{"formula": "Ba₅RhBi₂", "sg": "Pbam", "xc": "r2SCAN+rVV10", "electrons per atom (filled shells, Bi 6p)": 4.9, "band centre from the Fermi level (filled shells, Bi 6p) [eV]": -1.80}